Formula	Space group	Method	Result
HfTa2B6	P6/mmm	DFT (r2SCAN)	density 11.94 g/cm³; cohesive energy 7.42 eV/atom; states at Fermi level 0.21 per eV per atom
orthorhombic rubidium nickel manganese selenide Rb2Ni2MnSe4	No. 69	r2SCAN+rVV10	density 4.84 g/cm³; energy above competing phases 120 meV/atom; cohesive energy 3.64 eV/atom
orthorhombic PbCu3V2O8Cl2	No. 72	DFT (r2SCAN)	calculated band gap 1.00 eV
monoclinic gold phosphide Au2P3	No. 12	DFT (r2SCAN)	density 8.42 g/cm³; energy above competing phases -36 meV/atom; cohesive energy 3.57 eV/atom; states at Fermi level 0.02 per eV per atom
rhombohedral nickel cobalt fluoride NiCoF6	No. 148	DFT (r2SCAN)	largest atomic moment 1.70 μB; magnetisation 0.40 T; lead of parallel spins over the best other order 33 meV per magnetic atom
tetragonal rubidium iron oxide Rb3FeO4	No. 121	DFT (PBE)	calculated least direct gap 0.54 eV
CeOsGa	C2/m	DFT (r2SCAN)	volume 20.3 Å³/atom
tetragonal Ti-Fe-Pt compound TiFePt2	No. 123	DFT (r2SCAN)	formation energy -0.76 eV/atom
ZnInPS	I212121	a fit to the RPA's screening (on r2SCAN's bands)	inverse range of the screening 1.22 Å⁻¹
tetragonal mercury monoxide (HgO)	No. 138	r2SCAN+rVV10	magnetic moment 0.00 μB/atom
LiVCl3	P-31m	r2SCAN+U+rVV10	magnetic moment 0.00 μB/atom
orthorhombic Mn2Mo2O7F2	No. 44	r2SCAN+U+rVV10	volume 13.4 Å³/atom